Within rev-vdW-DF2, CH2CHCHCO adsorbed on Rh(211) is found to have a d_min(C–Rh), adsorbate C to surface Rh of 1.96 Å, a d_min(O–Rh), adsorbate O to surface Rh of 2.14 Å, a maximum C–H bond distance in the adsorbate of 1.10 Å, a d_max(C-C) within the adsorbate of 1.48 Å and a d_C–O of the adsorbed species of 1.25 Å.